Simulation summary

Task: estimate the r2SCAN+rVV10 result for a (10-14)-oriented rhombohedral NaDyO2 surface (R-3m) (against: CdTe) (remark: about 2.2 eV less on a face of like energy; 4f levels left out).
Answer: ionization potential (semilocal DFT) 5.04 eV and semi-local DFT electron affinity (EA) 0.03 eV

Q: What does DFT-r2SCAN give for Lu2GaSi2 (P4/mbm)?
A: The magnetic moment is 0.0 μB per atom.

Q: What does r2SCAN+U+rVV10 give for triclinic PbFe7(SO4)8(OH)7·H2O (P1)?
A: The maximum local magnetic moment is 4.04 μ_B, the spontaneous magnetization is 0.08 T and the energy of the lowest non-ferromagnetic order relative to the ferromagnetic state is -58 meV per magnetic atom.

Q: What does DFT-r2SCAN give for a (010)-oriented orthorhombic Ni4GeSi surface (Pmn21) (spin polarization neglected)?
A: The specific surface energy is 1.6 J/m^2.

Q: What does HSEsol give for triclinic Cs20BiAs3S16F8 (P1)?
A: The theoretical electronic band gap is 2.5 eV.

Task: estimate the DFT-r2SCAN result for a (11-22)-oriented hexagonal Zr2Fe3Ni surface (P63/mmc).
Answer: work function Φ 3.8 eV

Q: What does r2SCAN+rVV10 give for PbCd2S3 (P-3m1)?
A: The density is 6.67 g/cm3, the decomposition energy ΔEd (compound minus competing phases) is 35 meV atom⁻¹ and the cohesive energy per atom is 3.21 eV/atom.

Q: What does DFT-r2SCAN give for orthorhombic BaLuCuSe3 (Cmcm)?
A: The magnetic moment is 0.0 μB per atom.